Computed values

- alpha-cristobalite SiO$_2$(101) with 4.9 surface Si-H sites/nm², reaction Si-H* + Ru(PhEt)(Et-chd) → Si-Ru(PhEt)(Et-chd·H)* (Ru(PhEt)(Et-chd) = (1-ethyl-1,4-cyclohexadiene)(ethylbenzene)ruthenium), at a gas pressure of 10 Pa, in a 1.63 nm² simulation cell: transition-state theory on HSE06-D3(BJ)//r²SCAN+rVV10 (remark: r2SCAN+rVV10 missed its lab check on sticking probabilities; a lower path may exist; with estimated vibrations) log10 of the forward rate constant from the adsorbed state (s⁻¹) at 250 °C -3.1
- TiN(100) (clean surface), reaction MoCl5 → MoCl4* + Cl* at a full inhibitor layer of p-toluidine (bound by toluidine → C7H8N* + ½ H2; 5.6 per nm²), less one molecule per cell,, at a gas pressure of 10 Pa, in a 1.78 nm² simulation cell: transition-state theory on optB88-vdW//r²SCAN+rVV10 (remark: not checked against measurements; each molecule is taken to wait as the bound ion; from a constrained structure, not a true saddle; the adsorbed precursor is ionized, so this holds only at about one per cell; the top may be a constrained point on the way into the layer; with estimated vibrations) log10 of the forward rate constant from the adsorbed state (s⁻¹) at 400 °C -7.2
- clean W(110) surface, (cyclopentadienyl)tris(dimethylamido)zirconium adsorbed on a full inhibitor layer of (dimethylamino)trimethylsilane (bound by SiMe3(NMe2) → SiC5H14N* + ½ H2; 2.0 per nm²), less one molecule per cell,, at a gas pressure of 10 Pa, in a 1.48 nm² simulation cell: transition-state theory on r²SCAN+rVV10 (remark: not checked against measurements; with estimated vibrations) log10 of the equilibrium site occupancy (fraction of sites) by the intact molecule at 250 °C, neglecting reactions 0.0
- bare NiAl(110), MoO2Cl2 adsorbed on a full inhibitor layer of aniline (bound by aniline → C6H6N* + ½ H2; 4.3 per nm²), less one molecule per cell,, 0.92 nm² cell, gas at 10 Pa: transition-state theory on optB88-vdW//r²SCAN+rVV10 (remark: not checked against measurements; with estimated vibrations) log10 of the equilibrium site occupancy (fraction of sites) by the intact molecule at 400 °C, neglecting reactions 0.0
- hydroxylated monoclinic HfO2(-111), with 2.3 terminal OH and 2.3 bridging OH per nm², reaction Mo(CO)6 → Mo(CO)5* + CO, 1.31 nm² cell: r²SCAN+rVV10 (remark: not checked against measurements) adsorbed-product state energy with respect to the isolated reactants -0.71 eV, ΔE$_r$ for non-interacting reactants going to non-interacting products -0.06 eV, desorption energy of the gaseous by-product 0.65 eV
- clean Co(0001) surface, reaction RuCpEt(CO)2 → Ru(C5H5)(CO)2* + Et* (RuCpEt(CO)2 = dicarbonyl(cyclopentadienyl)(ethyl)ruthenium), at a gas pressure of 10 Pa, in a 0.84 nm² simulation cell: transition-state theory on optB88-vdW//r²SCAN+rVV10 (remark: r2SCAN+rVV10 missed its lab check on sticking probabilities; a lower path may exist; a structure isn't fully relaxed; with estimated vibrations) log10 of the forward rate constant from the adsorbed state (s⁻¹) at 250 °C 8.0
- clean Cu(111) surface, reaction Ru(tmm)(CO)3 → Ru(tmm)(CO)2* + CO* (Ru(tmm)(CO)3 = tricarbonyl(trimethylenemethane)ruthenium) at a full inhibitor layer of HCOOH (bound by HCOOH → CHO2* + ½ H2; 6.7 per nm²), at a gas pressure of 10 Pa, in a 1.48 nm² simulation cell: transition-state theory on rev-vdW-DF2//r²SCAN+rVV10 (remark: not checked against measurements; a lower path may exist; from a constrained structure, not a true saddle; the inhibitors move aside, over an unknown barrier; the product can fall back, so it assumes a further step that takes 1 s; with estimated vibrations) log10 of the net rate per site in s⁻¹ at 150 °C, ignoring competing reactions -24.8, log10 of the net rate per site in s⁻¹ at 250 °C, ignoring competing reactions -22.6, log10 of the net rate per site in s⁻¹ at 350 °C, ignoring competing reactions -21.1
- bare Ru(0001), reaction [C2H5O]* + Ru(PhEt)(Et-chd) → [C2H5O]Ru(PhEt)* + Et-chd (Ru(PhEt)(Et-chd) = (1-ethyl-1,4-cyclohexadiene)(ethylbenzene)ruthenium) at a full inhibitor layer of ethanol (bound by EtOH → C2H5O* + ½ H2; 5.7 per nm²), less one molecule per cell,, 1.57 nm² cell, gas at 10 Pa: transition-state theory on rev-vdW-DF2//r²SCAN+rVV10 (remark: not checked against measurements; a spectator ligand has slipped on or left its metal; from a constrained structure, not a true saddle; the true top may be higher; with estimated vibrations) log10 of the net rate per site in s⁻¹ at 350 °C, ignoring competing reactions -23.4
- bare Ir(111), reaction Hf(NMe2)4 → C8H23HfN4* + H* (by C-H scission; Hf(NMe2)4 = tetrakis(dimethylamido)hafnium) at a full inhibitor layer of (dimethylamino)trimethylsilane (bound by SiMe3(NMe2) → SiC5H14N* + ½ H2; 1.9 per nm²), less one molecule per cell,, 1.59 nm² cell: rev-vdW-DF2//r²SCAN+rVV10 (remark: not checked against measurements) apparent activation energy relative to the separated reactants -1.52 eV, energy barrier with respect to the adsorbed state 0.82 eV, shift of the transition-state energy by the inhibitor, inhibited less uninhibited surface, each at its best site 1.06 eV, adsorbed-product state energy with respect to the isolated reactants -2.13 eV
- a-Si$_2$N$_2$O with NH$_2$, OH and NH surface densities of 1.7, 3.4 and 3.4 nm⁻², reaction O-H* + Ru(dmbd)(CO)3 → O-Ru(CO)3(dmbd·H)* (Ru(dmbd)(CO)3 = tricarbonyl(2,3-dimethylbutadiene)ruthenium), at a gas pressure of 10 Pa, in a 1.18 nm² simulation cell: transition-state theory on r²SCAN+rVV10 (remark: this method missed its lab check on sticking probabilities; its edge-sharing tetrahedra may be unusually reactive; one patch of a glass that a learned potential made; the slab has a lower form; with estimated vibrations) log₁₀ of the Arrhenius prefactor for the surface reaction starting from the adsorbed state, in s⁻¹, at 250 °C 13.2, log10 of the forward rate constant from the adsorbed state (s⁻¹) at 250 °C -7.8
- amorphous Si3N4 with 4.3 NH2 and 4.3 NH per nm², carrying the product of Ru(PhEt)(Et-chd) → Ru(PhEt)* + Et-chd, reaction Ru(PhEt)* + H2 → Ru(H2)* + PhEt (with the co-reactant's H-H bond parted), 1.16 nm² cell: rev-vdW-DF2//r²SCAN+rVV10 (remark: not checked against measurements; a lower path may exist; from a constrained structure, not a true saddle; its edge-sharing tetrahedra may be unusually reactive; one patch of a glass that a learned potential made; the precursor's own reaction is doubtful; the reference surface relaxed to a lower form; the slab has a lower form; the surface rearranged as it relaxed) apparent activation energy relative to the separated reactants 0.66 eV
- OH-covered wurtzite CoO(0001) (5.7 bridging OH/nm²) as a model for the native oxide on Co, reaction Mo(cht)(CO)3 → Mo(cht)(CO)2* + CO (Mo(cht)(CO)3 = tricarbonyl(cycloheptatriene)molybdenum), in-plane cell area 1.40 nm²: optB88-vdW//r²SCAN+rVV10 (remark: not checked against measurements; this method nearly closes the oxide's gap) adsorbed-product state energy with respect to the isolated reactants -0.74 eV, ΔE$_r$ for non-interacting reactants going to non-interacting products 0.32 eV, overall energy change from isolated reactants to isolated products (with annealing of the surface) -0.08 eV, desorption energy of the gaseous by-product 1.06 eV
- clean Mo(110) surface, reaction Mo(MeCp)(CO)2(NO) → O* + C8H7MoNO2* (Mo(MeCp)(CO)2(NO) = dicarbonyl(methylcyclopentadienyl)(nitrosyl)molybdenum) at a full inhibitor layer of aniline (bound by aniline → C6H6N* + ½ H2; 2.6 per nm²), less one molecule per cell,, at a gas pressure of 10 Pa, in a 1.54 nm² simulation cell: transition-state theory on optB88-vdW//r²SCAN+rVV10 (remark: not checked against measurements; with estimated vibrations) log10 of the net rate per site in s⁻¹ at 150 °C, ignoring competing reactions 4.2, log10 of the net rate per site in s⁻¹ at 250 °C, ignoring competing reactions 4.2, log10 of the net rate per site in s⁻¹ at 350 °C, ignoring competing reactions 4.1
- amorphous Al$_2$O$_3$ film surface with an areal OH density of 7.2/nm², reaction Si3H8 → SiH(SiH3)2* + H* (with one of the surface's OH pulled off it and onto the Si in the product's settled form, so that the unit has no bond to the surface), at a gas pressure of 10 Pa, in a 1.11 nm² simulation cell: transition-state theory on r²SCAN+rVV10 (remark: this method missed its lab check on sticking probabilities; a higher saddle may lie on the way; a product has no bond to the surface, and might desorb; includes a surface proton's move; one patch of a glass that a learned potential made; the product can fall back, so it assumes a further step that takes 1 s; the slab has a lower form; with estimated vibrations) log10 of the net rate per site in s⁻¹ at 150 °C, ignoring competing reactions -12.7, log10 of the net rate per site in s⁻¹ at 250 °C, ignoring competing reactions -13.1, log10 of the net rate per site in s⁻¹ at 350 °C, ignoring competing reactions -13.4, log10 of the net rate per site in s⁻¹ at 450 °C, ignoring competing reactions -13.6
- Si(100)-(2×1), with one H on each dimer atom, carrying the product of Si-H* + Ru(dmpd)2 → Si-Ru(dmpd)* + Hdmpd (with further changes of bonds), reaction RuH(dmpd)* + H2 → RuH2* + Hdmpd, 1.18 nm² cell: r²SCAN+rVV10 (remark: other bonds change too; the precursor's own reaction is doubtful) Ru–H bond length of the newly formed bond in the product 1.56 Å
- amorphous WO3 with 4.1 OH per nm² (a model of tungsten's native oxide), carrying the product of O-H* + Mo(cht)(CO)3 → O-Mo(CO)3(cht·H)*, reaction Mo(CO)3(cht·H)* + H2 → Mo(CO)2(cht·H)(H2)* + CO, 1.46 nm² cell, gas at 10 Pa: transition-state theory on rev-vdW-DF2//r²SCAN+rVV10 (remark: not checked against measurements; one patch of a glass that a learned potential made; the precursor's own reaction is doubtful; with estimated vibrations) log10 of the net rate per site in s⁻¹ at 150 °C, ignoring competing reactions -12.6, log10 of the net rate per site in s⁻¹ at 250 °C, ignoring competing reactions -9.3, log10 of the net rate per site in s⁻¹ at 350 °C, ignoring competing reactions -7.1, log10 of the net rate per site in s⁻¹ at 450 °C, ignoring competing reactions -5.5
- amorphous InGaZnO$_4$ film surface with an areal OH density of 6.9/nm², reaction O-H* + Hf(MeCp)2Me(OMe) → O-Hf(MeCp)2Me* + MeOH (Hf(MeCp)2Me(OMe) = methoxo(methyl)bis(methylcyclopentadienyl)hafnium), at a gas pressure of 10 Pa, in a 1.16 nm² simulation cell: transition-state theory on optB88-vdW//r²SCAN+rVV10 (remark: r2SCAN+rVV10 missed its lab check on sticking probabilities; one patch of a glass that a learned potential made; the slab has a lower form; with estimated vibrations) k$_B$ T² d ln k/dT for the reaction from the adsorbed state at 250 °C 0.39 eV, log10 of the forward rate constant from the adsorbed state (s⁻¹) at 250 °C 9.9, base-10 logarithm of the reverse rate coefficient in s⁻¹ at 250 °C 5.8, log10 of the probability of reaction per gas-surface collision at 250 °C 0.0
- Ge(100)-(2×1), with one H on each dimer atom, reaction Mo(CO)6 → Mo(CO)5* + CO, 1.28 nm² cell: ωB97M-V//r²SCAN+rVV10 (remark: r2SCAN+rVV10 missed its lab check on barriers) energy barrier with respect to the adsorbed state 1.30 eV, apparent activation energy relative to the separated reactants 0.77 eV
- bare TaN(100) (cubic, distorted), reaction EtOH → OEt* + H* (by O-H scission, with the H going to the surface's N; EtOH = ethanol), at a gas pressure of 10 Pa, in a 1.54 nm² simulation cell: transition-state theory on optB88-vdW//r²SCAN+rVV10 (remark: r2SCAN+rVV10 missed its lab check on sticking probabilities; a structure isn't fully relaxed; its electronic state is in doubt; the ideal slab's distortion is peculiar to this cell) k$_B$ T² d ln k/dT for the reaction from the adsorbed state at 250 °C 0.17 eV, log10 of the forward rate constant from the adsorbed state (s⁻¹) at 250 °C 11.1, base-10 logarithm of the reverse rate coefficient in s⁻¹ at 250 °C 5.5, log10(r$_{fwd}$ / s⁻¹) per site at 250 °C, reverse reaction neglected 4.5
- hydroxylated rutile SnO$_2$(110), with 4.7 terminal OH and 4.7 bridging OH per nm², reaction O-H* + RuO4 → O-RuO3(OH)*, at a gas pressure of 10 Pa, in a 1.29 nm² simulation cell: transition-state theory on ωB97M-V//r²SCAN+rVV10 (remark: r2SCAN+rVV10 missed its lab check on sticking probabilities; includes a surface proton's move; its electronic state is in doubt; sensitive to the slab's thickness; the product is barely a minimum) base-10 logarithm of the reverse rate coefficient in s⁻¹ at 250 °C 12.9
- unpassivated Ge(100) with a p(2×2) asymmetric-dimer structure compared to a-SiO$_2$ with 4.1 OH sites per square nanometer, initial uptake of SiCl4 with no inhibitor, precursor pressure of 10 Pa: transition-state theory on r²SCAN+rVV10 (no better than guessing on published processes) (remark: this method missed its lab check on sticking probabilities; first steps on ideal surfaces, not a film's selectivity; one patch of a glass that a learned potential made; the reference surface relaxed to a lower form; the slab has a lower form; this approach missed its lab check on selectivity; uptake on bare Ge may be too low) Δlog₁₀(uptake rate) at 400 °C (bare Ge minus SiO$_2$) 4.2
- amorphous Ta2O5 with 4.7 OH per nm², reaction Ru(PhEt)(Et-chd) → RuC8H12* + C8H10* (and then C8H10 leaves to the gas; Ru(PhEt)(Et-chd) = (1-ethyl-1,4-cyclohexadiene)(ethylbenzene)ruthenium), 1.27 nm² cell: optB88-vdW//r²SCAN+rVV10 (remark: r2SCAN+rVV10 missed its lab check on barriers; a lower path may exist; crowded by its periodic images; one patch of a glass that a learned potential made; the saddle may be that of another motion; the slab has a lower form) energy barrier with respect to the adsorbed state 1.69 eV, apparent activation energy relative to the separated reactants 0.04 eV
- bare CoSi$_2$(111) with the surface stacking sequence Si/Co/Si, reaction RuO4 → RuO3* + O* (with further changes of bonds), in-plane cell area 1.10 nm²: r²SCAN+rVV10 (remark: a structure isn't fully relaxed; other bonds change too) Ru–O separation at the saddle point for the bond that breaks 2.84 Å, lower bound on the imaginary frequency along the reaction coordinate at the transition state 93 cm^-1, ΔE$_{ZPE}$ of the transition state with respect to the isolated reactants 0.04 eV
- bare NiSi(010) slab cut from the Pnma cell with b as its shortest edge, reaction Ru(tmm)(CO)3 → Ru(tmm)(CO)2* + CO* (Ru(tmm)(CO)3 = tricarbonyl(trimethylenemethane)ruthenium) at a full inhibitor layer of aniline (bound by aniline → C6H6N* + H*; 2.7 per nm²), less one molecule per cell,, at a gas pressure of 10 Pa, in a 1.13 nm² simulation cell: transition-state theory on rev-vdW-DF2//r²SCAN+rVV10 (remark: not checked against measurements; from a constrained structure, not a true saddle; the product can fall back, so it assumes a further step that takes 1 s; the slab has a lower form; the top may be a constrained point on the way into the layer; with estimated vibrations) log10 of the net rate per site in s⁻¹ at 150 °C, ignoring competing reactions -4.5